First-principles data

ωB97M-V/SMD//B3LYP-D4 predicts that the rupture of the Si–N linkage of Si(NH2)F2-NHSiH3, a molecular model of silicon nitride, by HF together with H3PO4 in aqueous medium (associative route in 1 M pre-associated etchant with 3 extra explicit solvent waters) (remark: this method missed its lab check) has a ΔEel for separated reactants → Int4 (adduct) of -99.8 kJ mol⁻¹, an electronic energy of the fifth transition state relative to the separated reactants (Si-O forms) of -100.4 kJ/mol, an electronic energy of the fifth intermediate (adduct) relative to the separated reactants of -172.5 kJ mol⁻¹, an electronic energy of the sixth transition state relative to the separated reactants (Si-N breaks and H transfer) of -113.7 kJ/mol and a ΔE_elec of the product complex vs. separated reactants of -170.0 kJ mol⁻¹.